compound & symmetry & theory & real relative permittivity (n² − k²) at 633 nm & dielectric loss factor ε″ at 633 nm wavelength \\
\hline
Ca2PtAs2 & C2/m & DFT (r2SCAN) & 7.1 & 12 \\
Co2VTi3 & P4/mmm & DFT (r2SCAN) & 6.5 & 23 \\
Pd3AgTe6 & R3 & r2SCAN+rVV10 & -8.9 & 23 \\
AgCu2Mg2Sc5 & P4/mbm & DFT (r2SCAN) & -4.0 & 14 \\
Sn4PtNiCa2 & Amm2 & DFT (r2SCAN) & 1.5 & 20 \\
Hf2CaP3 & P-3m1 & DFT (r2SCAN) & 5.3 & 5.2 \\
Co4ZnSe8 & F-43m & DFT (r2SCAN) & 6.1 & 14 \\
AlGa5Ti4 & P4/m & DFT (r2SCAN) & 4.2 & 21 \\
ErCdGa & P-62m & DFT (r2SCAN) & 4.6 & 26 \\
Ag10Pd2Ca & Fmmm & DFT (r2SCAN) & -12 & 7.8 \\
PdZr2Sc & I4/mmm & DFT (r2SCAN) & -8.7 & 19 \\
Ga2Pd3Mg & P4/mmm & DFT (r2SCAN) & -7.7 & 4.9 \\
CaLaNi2Al4 & Amm2 & DFT (r2SCAN) & 1.2 & 16 \\
PdAu2Bi2 & C2/m & DFT (r2SCAN) & -13 & 24 \\
SnFeCaSrO6 & F-43m & r2SCAN+U & 1.2 & 1.6 \\
Ga3Cu4MgSr2 & P-4m2 & DFT (r2SCAN) & -12 & 12 \\